First-principles data

With DD-PBE0 on HSE06 geometries, we obtain for N(i) in 3C-SiC (3C polytype, charge 0, spin 1/2, about C2v symmetry, nucleus: C with 1 N at 1.38 Å and 2 Si at 1.79 Å, with the most spin) a carbon-13 contact hyperfine coupling of 60.8 MHz, a dipolar part of the ¹³C hyperfine interaction, (A∥ − A_iso)/2 of 65.4 MHz and a net spin within the atom's Voronoi cell of 0.661 electrons.
Calculations on Cu(C) in diamond (C) (charge 0, spin 3/2, about Td symmetry, nucleus: C with 4 C at 1.54 to 1.55 Å, 2.96 Å from the atom with the most spin, mean of 12 alike) with r2SCAN on HSE06 geometries (remark: in a test radical the isotropic part was over 25% off the all-electron value) yield a carbon-13 contact hyperfine coupling of 2.73 MHz and a dipolar part of the ¹³C hyperfine interaction, (A∥ − A_iso)/2 of -0.39 MHz.